formula & functional & remark & result \\
\hline
reaction Al(CH3CH(CH2)CH3)3Cl* + TiCpCl2* → Al(CH3CH(CH2)CH3)2Cl* + Ti(CH3CH(CH2)CH3)CpCl2* on Al-terminated Al3Ti(110) & rev-vdW-DF2 & further bonds break past the saddle & Al-C distance in the transition state (breaking bond) 2.52 Å; C-Ti distance in the transition state (forming bond) 2.34 Å; magnitude of the transition state's imaginary frequency (rigid slab) 80 cm-1; net Bader charge on the adsorbate in the transition state -1.08 e; zero-point correction to the forward barrier 0.05 eV \\
Al(CH$_{3}$CH(CH$_{2}$)CH$_{3}$)3I* + TaI$_{4}$* → Al(CH$_{3}$CH(CH$_{2}$)CH$_{3}$)2I* + Ta(CH$_{3}$CH(CH$_{2}$)CH$_{3}$)I4* on the Al-terminated Al$_{3}$Ta(110) surface & rev-vdW-DF2 & a lower path, on which other bonds change too, may exist; further bonds break past the saddle & Al-C distance in the transition state (breaking bond) 2.27 Å; C-Ta distance in the transition state (forming bond) 2.51 Å; magnitude of the transition state's imaginary frequency (rigid slab) 324 cm-1; net Bader charge on the adsorbate in the transition state -2.08 e; zero-point correction to the forward barrier 0.01 eV \\